Mg2Ni3Si Laves phase; RPBE (remark: not checked against measurements); resistivity–mean free path product for transport along a, constant-λ approximation 29.9 ×10⁻¹⁶ Ω m²; ρ₀λ product along c (constant mean free path approximation) 9.32 ×10⁻¹⁶ Ω m²; orientation-averaged ρ₀λ figure of merit in the constant-mean-free-path approximation 17.2 ×10⁻¹⁶ Ω m²
cubic La3Ga (Pm-3m, No. 221), r2SCAN lattice parameters and atomic positions; r²SCAN+SOC (remark: the lattice has imaginary phonons at 295 K in one or more functionals); ρλ at constant λ 11.2 ×10⁻¹⁶ Ω m²
tetragonal CaNi4Sn2 (I4/mcm, No. 140), r2SCAN lattice parameters and atomic positions; r²SCAN+SOC; resistivity–mean free path product for transport along a, constant-λ approximation 21.9 ×10⁻¹⁶ Ω m²; ρ₀λ product along c (constant mean free path approximation) 11.1 ×10⁻¹⁶ Ω m²; ρλ (constant λ, from direction-averaged σ) 16.5 ×10⁻¹⁶ Ω m²
rhombohedral HgIn (R-3m, No. 166), r2SCAN lattice parameters and atomic positions; PBEsol; resistivity–mean free path product for transport along a, constant-λ approximation 8.83 ×10⁻¹⁶ Ω m²; ρ₀λ product along c (constant mean free path approximation) 7.53 ×10⁻¹⁶ Ω m²; ρλ (constant λ, from direction-averaged σ) 8.35 ×10⁻¹⁶ Ω m²
CsCl-type LaIn, r2SCAN lattice parameters and atomic positions; HSE06 (remark: the lattice has imaginary phonons at 295 K in one or more functionals); ρλ at constant λ 35.1 ×10⁻¹⁶ Ω m²
YNi2Si2 (I4/mmm), r2SCAN structure; r2SCAN; resistivity–mean free path product for transport along a, constant-λ approximation 11.7 ×10⁻¹⁶ Ω m²; ρ₀λ product along c (constant mean free path approximation) 8.42 ×10⁻¹⁶ Ω m²; ρλ (constant λ, from direction-averaged σ) 10.3 ×10⁻¹⁶ Ω m²
β-LiPb (Pm-3m), r2SCAN structure; PBEsol (remark: the lattice has imaginary phonons at 295 K in one or more functionals); ρλ at constant λ 8.47 ×10⁻¹⁶ Ω m²
hexagonal Nb5Si3B (P63/mcm, No. 193), r2SCAN lattice parameters and atomic positions; r²SCAN+SOC; resistivity–mean free path product for transport along a, constant-λ approximation 18.1 ×10⁻¹⁶ Ω m²; ρ₀λ product along c (constant mean free path approximation) 15.1 ×10⁻¹⁶ Ω m²; ρλ (constant λ, from direction-averaged σ) 17.0 ×10⁻¹⁶ Ω m²
Zr3In (Pm-3m), r2SCAN structure; r²SCAN+SOC; ρλ at constant λ 14.9 ×10⁻¹⁶ Ω m²
rutile IrO2; TASK (remark: not checked against measurements); resistivity–mean free path product for transport along a, constant-λ approximation 10.6 ×10⁻¹⁶ Ω m²; ρ₀λ product along c (constant mean free path approximation) 16.2 ×10⁻¹⁶ Ω m²; orientation-averaged ρ₀λ figure of merit in the constant-mean-free-path approximation 12.0 ×10⁻¹⁶ Ω m²
hexagonal Os2B3 (P63/mmc, No. 194), r2SCAN lattice parameters and atomic positions; PBEsol; resistivity–mean free path product for transport along a, constant-λ approximation 12.6 ×10⁻¹⁶ Ω m²; ρ₀λ product along c (constant mean free path approximation) 25.8 ×10⁻¹⁶ Ω m²; ρλ (constant λ, from direction-averaged σ) 15.2 ×10⁻¹⁶ Ω m²
orthorhombic RhGa3 (Cmcm, No. 63), r2SCAN-optimized geometry with lattice parameters a < c < b; HSE06; resistivity–mean free path product for transport along a, constant-λ approximation 20.3 ×10⁻¹⁶ Ω m²; product of bulk resistivity and electron mean free path for current along b, with constant mean free path 14.7 ×10⁻¹⁶ Ω m²; ρ₀λ product along c (constant mean free path approximation) 14.2 ×10⁻¹⁶ Ω m²; ρλ (constant λ, from direction-averaged σ) 16.0 ×10⁻¹⁶ Ω m²
Ba2Pd5Ge4 (Cmce), r2SCAN structure, axes c < a < b; PBEsol; resistivity–mean free path product for transport along a, constant-λ approximation 28.0 ×10⁻¹⁶ Ω m²; product of bulk resistivity and electron mean free path for current along b, with constant mean free path 48.6 ×10⁻¹⁶ Ω m²; ρ₀λ product along c (constant mean free path approximation) 20.5 ×10⁻¹⁶ Ω m²; ρλ (constant λ, from direction-averaged σ) 28.6 ×10⁻¹⁶ Ω m²
hexagonal LaI (P63/mmc, No. 194), r2SCAN lattice parameters and atomic positions; PBEsol (remark: the structure isn't fully relaxed; without dispersion, so weakly bound layers or chains may lie too far apart); resistivity–mean free path product for transport along a, constant-λ approximation 24.9 ×10⁻¹⁶ Ω m²; ρ₀λ product along c (constant mean free path approximation) 64.4 ×10⁻¹⁶ Ω m²; ρλ (constant λ, from direction-averaged σ) 31.3 ×10⁻¹⁶ Ω m²
ZrNi2Al5 (I4/mmm); r²SCAN+SOC (remark: not checked against measurements); resistivity–mean free path product for transport along a, constant-λ approximation 13.4 ×10⁻¹⁶ Ω m²; ρ₀λ product along c (constant mean free path approximation) 34.2 ×10⁻¹⁶ Ω m²; orientation-averaged ρ₀λ figure of merit in the constant-mean-free-path approximation 16.8 ×10⁻¹⁶ Ω m²
hexagonal PtPb; LAK (remark: not checked against measurements); resistivity–mean free path product for transport along a, constant-λ approximation 8.83 ×10⁻¹⁶ Ω m²; ρ₀λ product along c (constant mean free path approximation) 15.3 ×10⁻¹⁶ Ω m²; orientation-averaged ρ₀λ figure of merit in the constant-mean-free-path approximation 10.3 ×10⁻¹⁶ Ω m²
Na2Ca2Ta3O10 (I4/mmm), r2SCAN structure; LAK; resistivity–mean free path product for transport along a, constant-λ approximation 33.4 ×10⁻¹⁶ Ω m²; ρ₀λ product along c (constant mean free path approximation) 66600 ×10⁻¹⁶ Ω m²; ρλ (constant λ, from direction-averaged σ) 50.0 ×10⁻¹⁶ Ω m²
hexagonal Ti2AlN (P63/mmc, No. 194), r2SCAN lattice parameters and atomic positions; HSE06; resistivity–mean free path product for transport along a, constant-λ approximation 14.0 ×10⁻¹⁶ Ω m²; ρ₀λ product along c (constant mean free path approximation) 14.5 ×10⁻¹⁶ Ω m²; ρλ (constant λ, from direction-averaged σ) 14.2 ×10⁻¹⁶ Ω m²
B2 LuZn (Pm-3m), r2SCAN structure; LAK; ρλ at constant λ 11.1 ×10⁻¹⁶ Ω m²
orthorhombic YPd2Ge (Pnma, No. 62), DFT structure at the r2SCAN level, a axis longest and c shortest; LAK; resistivity–mean free path product for transport along a, constant-λ approximation 34.4 ×10⁻¹⁶ Ω m²; product of bulk resistivity and electron mean free path for current along b, with constant mean free path 22.1 ×10⁻¹⁶ Ω m²; ρ₀λ product along c (constant mean free path approximation) 53.9 ×10⁻¹⁶ Ω m²; ρλ (constant λ, from direction-averaged σ) 32.3 ×10⁻¹⁶ Ω m²
Nb3Be2 (P4/mbm); RPBE (remark: not checked against measurements); resistivity–mean free path product for transport along a, constant-λ approximation 10.9 ×10⁻¹⁶ Ω m²; ρ₀λ product along c (constant mean free path approximation) 7.66 ×10⁻¹⁶ Ω m²; orientation-averaged ρ₀λ figure of merit in the constant-mean-free-path approximation 9.54 ×10⁻¹⁶ Ω m²
tetragonal HfGeTe (P4/nmm, No. 129), r2SCAN lattice parameters and atomic positions; r²SCAN+SOC; resistivity–mean free path product for transport along a, constant-λ approximation 21.7 ×10⁻¹⁶ Ω m²; ρ₀λ product along c (constant mean free path approximation) 254 ×10⁻¹⁶ Ω m²; ρλ (constant λ, from direction-averaged σ) 31.3 ×10⁻¹⁶ Ω m²
hexagonal LaRh3Si2 (P6/mmm, No. 191), r2SCAN lattice parameters and atomic positions; HSE06; resistivity–mean free path product for transport along a, constant-λ approximation 45.9 ×10⁻¹⁶ Ω m²; ρ₀λ product along c (constant mean free path approximation) 8.74 ×10⁻¹⁶ Ω m²; ρλ (constant λ, from direction-averaged σ) 19.0 ×10⁻¹⁶ Ω m²
tetragonal LaPdGa6 (P4/mmm, No. 123), r2SCAN lattice parameters and atomic positions; r²SCAN+SOC; resistivity–mean free path product for transport along a, constant-λ approximation 14.6 ×10⁻¹⁶ Ω m²; ρ₀λ product along c (constant mean free path approximation) 31.9 ×10⁻¹⁶ Ω m²; ρλ (constant λ, from direction-averaged σ) 17.8 ×10⁻¹⁶ Ω m²
beta-Sr2GeN2, relaxed using the r2SCAN functional, a the shortest axis and c the longest; r2SCAN (remark: its Fermi surface is small, so slight doping could change this greatly); resistivity–mean free path product for transport along a, constant-λ approximation 166 ×10⁻¹⁶ Ω m²; product of bulk resistivity and electron mean free path for current along b, with constant mean free path 1560 ×10⁻¹⁶ Ω m²; ρ₀λ product along c (constant mean free path approximation) 403 ×10⁻¹⁶ Ω m²; ρλ (constant λ, from direction-averaged σ) 328 ×10⁻¹⁶ Ω m²
hexagonal ScRh6P4 (P-6, No. 174), r2SCAN lattice parameters and atomic positions; PBEsol; resistivity–mean free path product for transport along a, constant-λ approximation 60.7 ×10⁻¹⁶ Ω m²; ρ₀λ product along c (constant mean free path approximation) 16.6 ×10⁻¹⁶ Ω m²; ρλ (constant λ, from direction-averaged σ) 32.2 ×10⁻¹⁶ Ω m²
hexagonal Ta2V3Si (P63/mmc, No. 194), r2SCAN lattice parameters and atomic positions; HSE06; resistivity–mean free path product for transport along a, constant-λ approximation 17.8 ×10⁻¹⁶ Ω m²; ρ₀λ product along c (constant mean free path approximation) 9.69 ×10⁻¹⁶ Ω m²; ρλ (constant λ, from direction-averaged σ) 13.9 ×10⁻¹⁶ Ω m²
VCoB3 (Cmcm), r2SCAN structure, axes c < a < b; PBEsol; resistivity–mean free path product for transport along a, constant-λ approximation 11.9 ×10⁻¹⁶ Ω m²; product of bulk resistivity and electron mean free path for current along b, with constant mean free path 28.1 ×10⁻¹⁶ Ω m²; ρ₀λ product along c (constant mean free path approximation) 10.2 ×10⁻¹⁶ Ω m²; ρλ (constant λ, from direction-averaged σ) 13.8 ×10⁻¹⁶ Ω m²
Nb2SnC MAX phase; TASK (remark: not checked against measurements); resistivity–mean free path product for transport along a, constant-λ approximation 9.81 ×10⁻¹⁶ Ω m²; ρ₀λ product along c (constant mean free path approximation) 17.8 ×10⁻¹⁶ Ω m²; orientation-averaged ρ₀λ figure of merit in the constant-mean-free-path approximation 11.5 ×10⁻¹⁶ Ω m²
D022 NbPd3 (I4/mmm, No. 139); TASK (remark: not checked against measurements); resistivity–mean free path product for transport along a, constant-λ approximation 11.1 ×10⁻¹⁶ Ω m²; ρ₀λ product along c (constant mean free path approximation) 20.7 ×10⁻¹⁶ Ω m²; orientation-averaged ρ₀λ figure of merit in the constant-mean-free-path approximation 13.2 ×10⁻¹⁶ Ω m²
cubic LiIrAl2 (Fm-3m, No. 225); PBEsol (remark: not checked against measurements); ρλ at constant λ 8.42 ×10⁻¹⁶ Ω m²
L12 Al3Lu (Pm-3m); r2SCAN (remark: not checked against measurements); ρλ at constant λ 13.2 ×10⁻¹⁶ Ω m²